Computed values

At the RPBE level, diffusion of the Si self-interstitial along the coincidence interface of Si-terminated NiSi2(111) with Si-terminated 3C-SiC(111) (matched at 9:13 surface cells, rotated by 13.9°, SiC strained by 2.9% and 2.9%) (remark: the same calculation in r2SCAN missed its lab check; an idealized interface; the defect's lowest form includes an antisite, and might come apart) shows an energy change on moving the defect from bulk NiSi2 to the boundary (negative if energetically favourable) of -2.45 eV.
At the RPBE level, diffusion of the Si vacancy along the Σ11 (113)[1-10] symmetric tilt grain boundary in fluorite NiSi2 (remark: not checked against measurements) shows an energy change on moving the defect from bulk NiSi2 to the boundary (negative if energetically favourable) of -0.50 eV.